{"compound": "freestanding (010)-oriented Hf₀.₅Zr₀.₅O₂ thin film 6 cation layers thick, cut from the ferroelectric orthorhombic Pca2_1 phase", "system": "polar axis c, Hf and Zr in alternate planes, with 2 NH3 taken up on each face per 27 Å² cell", "method": "HSE06 on r2SCAN+rVV10 geometries", "remark": "not checked against measurements; the lowest empty level may be a vacuum state; sensitive to the arrangement of H; the k-mesh can miss a band edge", "electron affinity χ (two-surface average) [eV]": 0.58, "calculated energy gap (counting any surface states) [eV]": 4.67}
{"compound": "the gas-phase reaction Mo(OiPr)6 → Mo(OH)(OiPr)5 + propene", "method": "r2SCAN-D4//PBE0-D3(BJ)", "remark": "not checked against measurements", "reaction enthalpy at 298 K [kJ/mol]": 77.2}
{"compound": "amorphous ternary oxide containing indium and zinc in a mole ratio of 5 to 1", "system": "In atom (bonded to 5 O; 3.67 Å from the defect) at interstitial H (charge -1; as H on metal; nearest metals In at 1.9 Å, In at 2.0 Å, In at 2.2 Å, In at 3.2 Å and Zn at 3.3 Å)", "method": "r²SCAN", "remark": "such values missed their lab check, which had only other elements; a learned potential made the glass; usually not the lowest form at this charge", "C_Q (e²qQ/h) of ¹¹⁵In [MHz]": -295, "asymmetry η_Q of the quadrupole coupling tensor": 0.76}
{"compound": "near-interface oxygen vacancy in a-SiO₂/a-InGaZnO₄", "system": "3.3 Å into the amorphous InGaZnO4 from interface 1, total charge +1, reaction: H in the O vacancy → the vacancy + H on a nearby anion", "method": "r2SCAN + transition-state theory with a kT/h prefactor", "remark": "one path at one site in one model; not checked against measurements", "log10 k_r (s⁻¹, ZPE-corrected, T = 125 °C)": -1.8, "log10 k_r (s⁻¹, ZPE-corrected, T = 400 °C)": 4.4}
{"compound": "V_Si defect in the near-interface region of SiO₂-on-Si₀.₇₅Ge₀.₂₅(001) with Si₀.₇₅Ge₀.₂₅ pseudomorphically strained to Si", "system": "2.0 Å into the Si0.75Ge0.25 from interface 2, at a site bonded to 4 Si", "method": "HISS", "remark": "one site in one model; one charge is only metastable; a nearby site is lower; a lower state of another sort isn't counted; the defect moves or rebonds away from this site; includes a wider rearrangement of the stack; the carrier is trapped on other atoms nearby; not converged with the cell's size; the same calculation in HSE06 missed its lab check", "E_t − E_v (+1/0), Si₀.₇₅Ge₀.₂₅ [eV]": -1.24}
{"compound": "ordered In₀.₁₂₅Al₀.₈₇₅N", "space_group": "Cm", "system": "K dopant on an In site (K_In), an ordered alloy", "method": "DD-RSH-CAM", "nearest-neighbour distance d_NN of K (neighbour: N), charge +2 [Å]": 2.30, "magnitude of the K displacement from its lattice site for defect charge +2 [Å]": 0.03, "nearest-neighbour distance d_NN of K (neighbour: N), charge +1 [Å]": 2.30, "magnitude of the K displacement from its lattice site for defect charge +1 [Å]": 0.10, "nearest-neighbour distance d_NN of K (neighbour: N), charge 0 [Å]": 2.27, "magnitude of the K displacement from its lattice site for defect charge 0 [Å]": 0.20}
{"compound": "Zr(NMe2)4 adsorbed on fluorinated monoclinic HfO2(001), with 7.6 bridging F per nm²", "system": "coverage 0.95 per nm², intact", "method": "r2SCAN+rVV10", "remark": "one of several forms of this termination; the surface is metastable, as it has a lower form", "Q_Bader(adsorbate), net [e]": 0.27, "adsorption-induced vacuum level shift [eV]": -1.16}
{"compound": "wurtzite GaN", "space_group": "P63mc", "system": "vacancy of N next to interstitial H, charge +1, spin 1/2, about Cs symmetry, nucleus: Ga with 4 N at 1.94 to 1.95 Å, 3.12 Å from the atom with the most spin, mean of 2 alike", "method": "PBEsol on HSE06 geometries", "remark": "this charge is never the stable one", "local spin population from Voronoi analysis [electrons]": 0.008}
{"compound": "amorphous ternary oxide containing indium and zinc in a mole ratio of 1 to 1", "system": "In atom (bonded to 5 O; 2.87 Å from the defect) at interstitial H (charge -1; as H on metal; nearest metals In at 2.0 Å, In at 2.0 Å, Zn at 2.8 Å, In at 2.9 Å and In at 3.8 Å)", "method": "LAK on r2SCAN geometries", "remark": "such values missed their lab check, which had only other elements; a learned potential made the glass; usually not the lowest form at this charge", "C_Q (e²qQ/h) of ¹¹⁵In [MHz]": -138}
{"compound": "gas-phase abstraction Pt(MeCp)(CH3)3 + CH3 → Pt(MeCp)(CH2)(CH3)2 + CH4", "method": "ωB97M-V//ωB97X-D3(BJ)", "remark": "this method missed its lab check on activation energies", "enthalpy barrier at 298 K with respect to the free reactants on the doublet potential energy surface [kJ/mol]": 44.8}
{"compound": "the gas-phase dissociative ionization e⁻ + SnF(NH2) → SnF + NH2⁺ + 2 e⁻", "method": "CCSD(T)//ωB97X-D3(BJ)", "remark": "not checked against measurements", "thermochemical threshold at 0 K [eV]": 14.49}
{"compound": "Sc substituting for Al at the asymmetric 35.4° grain boundary (1 -4 1)/(-11 -4 5) (Σ27) in L12 Al3Sc", "system": "lowest arrangement found, 0.94 antisite atoms per nm²", "method": "LAK + Landauer transport", "remark": "the same calculation in r2SCAN missed its lab check on pure metals' clean boundaries; includes any change in the boundary's own structure", "ΔRA relative to the clean boundary [fΩ m²]": 0.024}
{"compound": "Ti2N", "space_group": "P42/mnm", "system": "Ta migration by the vacancy mechanism, on Ti's site, paired with a vacancy of Ti", "method": "r²SCAN", "remark": "not checked against measurements; activation energies built on it missed their lab check", "activation energy for migration in three dimensions [eV]": 3.19, "E_saddle,max (solute hops) − E_min (solute–vacancy pair) [eV]": 3.19}
{"compound": "bare Ru(0001)", "system": "reaction HfCp(NMe2)3 → Hf(C5H5)(NMe2)2* + NMe2* (HfCp(NMe2)3 = (cyclopentadienyl)tris(dimethylamido)hafnium) at a full inhibitor layer of benzenethiol (bound by PhSH → C6H5* + S* + ½ H2; 1.9 per nm²), 1.57 nm² cell, gas at 10 Pa", "method": "transition-state theory on optB88-vdW//r2SCAN+rVV10", "remark": "not checked against measurements; from a constrained structure, not a true saddle; the inhibitors move aside, over an unknown barrier; with estimated vibrations", "log10(k/s⁻¹) from the adsorbed state at 250 °C": -6.8}
{"compound": "zb-Al₀.₆₇Sc₀.₃₃N:La with La on 2.08% of cation sites", "system": "stress-free, one quasi-random Al31Sc16LaN48 cell", "method": "HSE06 on r2SCAN+rVV10 geometries", "remark": "not checked against measurements", "total energy relative to the wurtzite structure [meV per formula unit]": 116.9}
{"compound": "anatase TiO2", "system": "(112) film at -0.5% biaxial strain, space group C2/c, the ideal anatase cell's axes a ≤ b, single domain at 0 K and fixed strain", "method": "GGA-PBEsol", "remark": "the same calculation in r2SCAN+rVV10 missed its lab check", "large-signal out-of-plane permittivity over ±1 MV/cm": 55.8, "P(1 MV/cm) − P(0) along the film normal [μC/cm2]": 4.85, "out-of-plane W_st at 1 MV/cm [J/cm³]": 2.42}